Computed values

| Crystal | Symmetry | Theory | Result |
|---|---|---|---|
| Sr3CuIrO6 | C2/c | hybrid DFT (HSE06) | magnitude of the largest Cu magnetic moment within atomic spheres 0.70 Bohr magnetons; magnitude of the largest Ir magnetic moment within atomic spheres 0.51 Bohr magnetons; magnitude of the largest O magnetic moment within atomic spheres 0.10 Bohr magnetons |
| tetragonal Au4Ag2Sb | I4/mmm | DFT (r2SCAN) | shortest Ag–Ag bond length 2.78 Å; shortest Au–Au bond length 2.86 Å; nearest-neighbour bond length d(Au–Sb) 2.91 Å |
| Pr2Ni5B4 | C2/m | DFT (r2SCAN) | praseodymium 5d occupation number per atom 2.3; barycentre of the filled part of the Pr 5d band referenced to the Fermi energy -2.85 eV; nickel 3d occupation number per atom 8.8; barycentre of the filled part of the Ni 3d band referenced to the Fermi energy -2.23 eV; boron 2p occupation number per atom 2.7; barycentre of the filled part of the B 2p band referenced to the Fermi energy -4.35 eV |
| YNb3S6 | P63/mcm | DFT (r2SCAN) | energy separation ΔE to the next valence band 0.17 eV |
| rhombohedral Ag2Sc2C | R-3m | DFT (r2SCAN) | Vzz(Sc) -0.10 ×10²¹ V/m²; quadrupole asymmetry parameter for scandium 0.00; abs(CQ) for Sc 0.525 MHz; highest zero-field quadrupole resonance frequency of the Sc nuclei 0.112 MHz; Vzz(Ag) 2.94 ×10²¹ V/m²; quadrupole asymmetry parameter for silver 0.00 |
| NaSrBO3 | P21/c | r2SCAN shifted to the HSE06 gap | refractive index in the long-wavelength limit 1.66; ε_inf 2.75; index of refraction at 589 nm 1.67; birefringence in the long-wavelength limit 0.041; birefringence at 589 nm 0.043; Abbe number 62 |
| AgP10 | P-1 | r2SCAN+rVV10 shifted to the HSE06 gap | computed blueshift of the absorption onset from the bandgap 0.23 eV; direct absorption onset at α = 10 μm⁻¹ 2.48 eV; direct contribution to the absorption coefficient at 589 nm 1.6 per μm; ideal solar cell efficiency for a 0.5 μm thick absorber with direct absorption only 22.1 % |
| monoclinic Mg7Eu6H26 | C2/m | r2SCAN shifted to the HSE06 gap | computed blueshift of the absorption onset from the bandgap 0.14 eV; direct absorption onset at α = 10 μm⁻¹ 2.40 eV; direct contribution to the absorption coefficient at 589 nm 0.022 per μm; ideal solar cell efficiency for a 0.5 μm thick absorber with direct absorption only 17.2 % |
| MnCu2Zn | Fm-3m | DFT (r2SCAN) | Mn-3d N(EF) per eV per Mn atom 0.59; Cu-3d N(EF) per eV per Cu atom 0.098; Zn-3d N(EF) per eV per Zn atom 0.009 |
| rhombohedral Os2FeBa4O12 | R-3m | DFT (r2SCAN) | D(EF) with spin-orbit interaction 0.38 per eV per atom |
| triclinic Sn2In3Mg4 | P-1 | DFT (r2SCAN) | In-5s N(EF) per eV per In atom 0.13; In-5p N(EF) per eV per In atom 0.40; Sn-5s N(EF) per eV per Sn atom 0.070; Sn-5p N(EF) per eV per Sn atom 0.47 |
| monoclinic ZrSc2YN4 | P2/m | DFT (r2SCAN) | yttrium 4d occupation number per atom 1.6; barycentre of the filled part of the Y 4d band referenced to the Fermi energy -4.03 eV; scandium 3d occupation number per atom 1.4; barycentre of the filled part of the Sc 3d band referenced to the Fermi energy -3.74 eV; zirconium 4d occupation number per atom 2.2; barycentre of the filled part of the Zr 4d band referenced to the Fermi energy -4.20 eV |